First-principles data

Task: estimate the CCSD(T)//ωB97X-D3(BJ) result for the gas-phase dissociative electron attachment e⁻ + WO2S → WOS + O⁻ (remark: not checked against measurements; a ground state's spin is unsure).
Answer: thermochemical threshold energy at 0 K 5.03 eV

Q: What does rev-vdW-DF2 give for the reaction CH2C(C)CC(CH)CH* → CH2C(C)CCCH* + CH* on Ru(10-15)?
A: The C-C distance in the transition state (breaking bond) is 1.97 Å, the magnitude of the transition state's imaginary frequency (rigid slab) is 459 cm-1, the net Bader charge on the adsorbate in the transition state is -1.72 e and the zero-point correction to the forward barrier is -0.07 eV.

Task: estimate the harmonic transition-state theory on rev-vdW-DF2 result for *MoNCl + *H → *MoN + *HCl over Mo/N-terminated β-phase Mo$_{2}$N(001) (remark: this method missed its lab check on barriers; probably too high; only an estimate, as no saddle converged).
Answer: log10 of the forward rate constant in s⁻¹ (200 °C, per site at unit coverages) -29.6, log10 of the forward rate constant in s⁻¹ (300 °C, per site at unit coverages) -22.0, log10 of the forward rate constant in s⁻¹ (400 °C, per site at unit coverages) -16.6 and log10 of the backward rate constant in s⁻¹ (300 °C, per site at unit coverages) -0.1

Q: What does LC-ωPBE-D3(BJ)/SMD//B3LYP-D4 give for CH$_{3}$C(O)OOH + GeH$_{2}$(OH)(GeH$_{3}$) → CH$_{3}$COOH + GeH$_{2}$(OH)(OGeH$_{3}$) (in water) (undissociated molecules at 1 mol/L in pure water, no explicit solvent) (remark: checked against only a few measurements)?
A: The Gibbs energy of reaction at 25 °C is -373.4 kJ/mol.

Task: estimate the transition-state theory on r²SCAN+rVV10 result for tricarbonyl(trimethylenemethane)ruthenium adsorbed on a full inhibitor layer of trimethoxy(propyl)silane (bound by Si(nPr)(OMe)3 + H* → SiC5H13O2* + CH4O; 2.0 per nm²) on a-WO$_{3}$ surface (4.1 OH nm⁻²) representing the native oxide of tungsten (1.46 nm² cell) (remark: not checked against measurements; one patch of a glass that a learned potential made; with estimated vibrations).
Answer: log10 of the rate constant of molecular desorption in s⁻¹ (150 °C) 12.3

Task: estimate the PBE0-D3(BJ) on r²SCAN+rVV10 geometries result for the reaction Si-N + H2 → Si-H + H-N of one molecule with one Si-N bond in amorphous Si$_{36}$N$_{22}$C$_{28}$H$_{54}$ (SiCN:H, [H] = 39 at.%) (at one 1.77 Å bond picked for a low product, with the attacked Si bonded to 1 H, 1 N and 2 C, and the leaving N to 1 H and 2 Si at angles of 114° and 121° to the bond) (remark: not checked against measurements; the glass is a bond-switching model).
Answer: energy of the molecule beside the bond before it reacts (relative to the free gas and the empty glass) -0.12 eV

Task: estimate the DFT-LDA result for Mo-decorated Σ5 (310)[001] symmetric tilt GB in face-centred cubic Cu (substituting for Cu, 1.24 solute atoms per nm²) (remark: the functionals differ on the solute's moment).
Answer: magnetic moment of the Mo solute 0.00 μB

Q: What does ωB97M-V//ωB97X-D3(BJ) give for the InHI⁻ + H dissociation channel of isolated InH$_{2}$I⁻ (remark: not checked against measurements)?
A: The dissociation energy at 0 K is 1.78 eV.